{"formula": "orthorhombic Cu₂InSn", "sg": "Pmc2₁", "xc": "r2SCAN", "volume [Å³ per atom]": 18}
{"formula": "monoclinic In₆CN₂", "sg": "C2/m", "xc": "optB88-vdW", "remark": "doubtful: it includes the strain energy of another functional's geometry", "formation energy [eV per atom]": 0.4}
{"formula": "rhombohedral TeO₃", "sg": "R3̄c", "case": "+4.5% shear deformation between [11̄00] and [112̄0]", "xc": "r2SCAN", "energy relative to the unstrained cell [meV/atom]": 9.151, "shear stress [GPa]": 5.643}
{"formula": "monoclinic NaP₃O₈", "sg": "C2/m", "case": "under uniaxial strain of -2% in the [001] direction", "xc": "r2SCAN", "calculated band gap [eV]": 5.4}
{"formula": "rhombohedral Sb₄Te₂S", "sg": "R3̄m", "xc": "LDA", "remark": "without LO-TO splitting", "highest zone-center phonon [cm⁻¹]": 204}
{"formula": "cubic YGaO₃", "sg": "Pm3̄m", "xc": "BEEF-vdW", "electron effective mass [electron masses]": 0.53}
{"formula": "double perovskite Ba₂MgUO₆", "case": "+1% equibiaxial strain in (111)", "xc": "r2SCAN", "lattice constant a [Å]": 8.429, "density [g/cm³]": 7.022, "mean distance to the nearest neighbour [Å]": 2.265, "shortest distance from Ba to its first shell of neighbours [Å]": 2.956, "longest distance from Ba to its first shell of neighbours [Å]": 2.996, "strain normal to the (111) plane [%]": -0.645, "experiment": "unstrained Ba2MgUO6 (Fm-3m): a = 8.379 Å"}
{"formula": "monoclinic NaHoO₂", "sg": "C2/m", "case": "P2/m chemical order, 50% hetero-pairs", "xc": "HSE06", "calculated band gap [eV]": 5.3}
{"formula": "Ca3Ag2Sn2As4", "sg": "P-3m1", "case": "+1% biaxial strain in the (0001) plane, other dimensions held", "xc": "r2SCAN+rVV10", "calculated band gap [eV]": 0.0}
{"formula": "CsBrF2", "sg": "P63/mmc", "xc": "BEEF-vdW", "formation energy [eV per atom]": -1.9}
{"formula": "monoclinic K₂Cd₂STeSe", "sg": "Cm", "xc": "MS-B86bl", "formation energy [eV per atom]": -0.8}
{"formula": "LiLa2TaO6", "sg": "P21/c", "case": "at 6 GPa", "xc": "r2SCAN+D3(BJ)-ATM", "volume [Å³ per atom]": 12}